Calculated properties

1. Hf2Si (space group I4/mcm), off-center O_Si: PBEsol (remark: not checked against measurements) formation energy relative to that of O's most stable site (extreme Hf-rich limit, where a native defect costs no energy) 0.14 eV, formation energy relative to that of O's most stable site (extreme Si-rich limit, where a native defect costs no energy) 4.18 eV, formation energy relative to that of O's most stable site (chemical potentials midway between their two extremes) 2.16 eV
2. organosilicate glass (SiCOH) with one methyl group to three Si (modelled as Si30C10O55H30), reaction Si-O + HCl → Si-Cl + H-O of one molecule with one Si-O bond, at one 1.65 Å bond picked for a low transition state, with the attacked Si bonded to 3 O and 1 C, and the leaving O to 2 Si at an angle of 122° to the bond: PBE0-D3(BJ) on r2SCAN+rVV10 geometries (remark: the same calculation in r2SCAN+rVV10 missed its lab check on reaction energies; the glass is a bond-switching model) reaction energy (from the free gas and the empty glass, negative if favourable) 0.11 eV